Within r²SCAN, TiCo4Zn3 (I4/mmm) is found to have a Ti 3d orbital occupancy per atom of 3.1, a barycentre of the filled part of the Ti 3d band referenced to the Fermi energy of -1.96 eV, a Co 3d orbital occupancy per atom of 8.0, a barycentre of the filled part of the Co 3d band referenced to the Fermi energy of -1.80 eV, a Zn 3d orbital occupancy per atom of 9.9 and a barycentre of the filled part of the Zn 3d band referenced to the Fermi energy of -7.09 eV.

Rb2CuCoF6 (Cmmm) was studied in r2SCAN+U, where its Vzz at the Rb nucleus equals 1.06 ×10²¹ V/m², its Rb quadrupolar asymmetry parameter ηQ equals 0.18, its modulus of the rubidium nuclear quadrupole coupling e²Qq/h equals 3.43 MHz, its highest nuclear quadrupole resonance frequency of rubidium equals 1.72 MHz, its Vzz at the Cu nucleus equals -20.5 ×10²¹ V/m² and its Cu quadrupolar asymmetry parameter ηQ equals 0.71.

Within r²SCAN, V12CrGa3 (Pmmm) is found to have a mean V Bader volume of 12.2 Å^3, a mean Cr Bader volume of 15.3 Å^3 and a mean Ga Bader volume of 17.2 Å^3.

Within HSE, Rb2HgNpCl6 (R-3) is found to have a calculated direct band gap of 2.18 eV.

Within r²SCAN, BaScNpO6 (P-31c) is found to have a formation energy per atom of -3.19 eV atom⁻¹.

Ca4GaSn (C2/c) was studied in r²SCAN, where its bandgap calculated with spin–orbit coupling (SOC) equals 0.00 eV.

Within r²SCAN, Ti3NiPt2 (Cmmm) is found to have a Vzz at the Ni nucleus of -2.36 ×10²¹ V/m², a Ni quadrupolar asymmetry parameter ηQ of 0.05, a modulus of the nickel nuclear quadrupole coupling e²Qq/h of 9.23 MHz and a highest nuclear quadrupole resonance frequency of nickel of 4.61 MHz.

Ag2CrTe4 (Imma) was studied in r2SCAN+rVV10, where its net spin moment equals 0.00 μB per atom.

Li2YbGeO2S2 (C2) was studied in r2SCAN shifted to the HSE06 gap, where its long-wavelength refractive index equals 2.12, its high-frequency dielectric constant equals 4.49, its refractive index at 589 nm equals 2.28, its optical anisotropy Δn in the long-wavelength limit equals 0.072, its birefringence at 589 nm equals 0.083 and its E_onset (direct absorption, α = 1/μm) equals 2.53 eV.

FeCo2AuN (P4/mmm) was studied in r²SCAN, where its logarithmic volume derivative of the magnetic moment equals 0.49 and its inverse volume compressibility equals 205 GPa.

Within r²SCAN, Mg5Al (P1) is found to have a Vzz at the Al nucleus of 0.63 ×10²¹ V/m², an Al quadrupolar asymmetry parameter ηQ of 0.80, a modulus of the aluminum nuclear quadrupole coupling e²Qq/h of 2.25 MHz and a highest nuclear quadrupole resonance frequency of aluminum of 0.615 MHz.

Within r2SCAN+U shifted to the HSE06 gap, Ra2MnUO6 (Fm-3m) is found to have an α at 589 nm (direct transitions only) of 0.00 per μm and an ideal solar cell efficiency for a 0.5 μm thick absorber with direct absorption only of 1.2 %.

Within r2SCAN+U+rVV10, CuFeBr2Cl2 (P1) is found to have a formation energy per atom of -0.73 eV atom⁻¹.

IrAg2Ga8 (C2/m) was studied in r²SCAN, where its Bader partial charge averaged over Ir sites equals -1.34 e, its Bader partial charge averaged over Ag sites equals -0.25 e and its Bader partial charge averaged over Ga sites equals 0.23 e.

Yb2CdGe2 (P4/mbm) was studied in r²SCAN, where its Ge 4s orbital occupancy per atom equals 1.3, its barycentre of the filled part of the Ge 4s band referenced to the Fermi energy equals -8.56 eV, its Ge 4p orbital occupancy per atom equals 3.0 and its barycentre of the filled part of the Ge 4p band referenced to the Fermi energy equals -2.52 eV.

NbMo2Si6 (C222) was studied in r²SCAN, where its modulus of the molybdenum nuclear quadrupole coupling e²Qq/h equals 1.47 MHz and its highest nuclear quadrupole resonance frequency of molybdenum equals 0.431 MHz.

Within r2SCAN+U, BaDyFe2O5 (Pmma) is found to have a bulk modulus of 142 GPa.

Y2RhIr3Si4 (P-4m2) was studied in r²SCAN, where its interband ε2 at 0.5 eV equals 27, its interband ε2 at 0.75 eV equals 27, its interband ε2 at 1 eV equals 29, its interband ε2 at 1.25 eV equals 24, its interband ε2 at 1.5 eV equals 18 and its interband ε2 at 2 eV equals 15.

Within r2SCAN+U+rVV10 shifted to the HSE06 gap, LiBiMnCl6 (P-31c) is found to have an E_onset (direct absorption, α = 1/μm) of 4.71 eV, a calculated optical absorption onset relative to Eg of 0.08 eV, an E_onset (direct absorption, α = 10/μm) of 4.96 eV, an α at 589 nm (direct transitions only) of 0.00 per μm and an ideal solar cell efficiency for a 0.5 μm thick absorber with direct absorption only of 0.0 %.

PrRhZn (Pnma) was studied in r²SCAN, where its bulk modulus equals 95 GPa.

Within r²SCAN, Au5In2Sb2 (P-1) is found to have an interband ε2 at 3 eV of 7.8 and an interband ε2 at 5 eV of 3.8.

Within r²SCAN, Y5Ni2As (I4/mcm) is found to have a real relative permittivity (n² − k²) at 633 nm of -0.93 and an ε2 at 633 nm of 16.

C18H12CuN2O2 (P2_1/c) was studied in r2SCAN+rVV10, where its Vzz at the N nucleus equals -5.49 ×10²¹ V/m², its N quadrupolar asymmetry parameter ηQ equals 0.09, its modulus of the nitrogen nuclear quadrupole coupling e²Qq/h equals 2.71 MHz, its highest nuclear quadrupole resonance frequency of nitrogen equals 2.09 MHz, its Vzz at the Cu nucleus equals 3.19 ×10²¹ V/m² and its Cu quadrupolar asymmetry parameter ηQ equals 0.73.

AgHgPO4 (Fdd2) was studied in r²SCAN, where its formation energy per atom equals -1.41 eV atom⁻¹.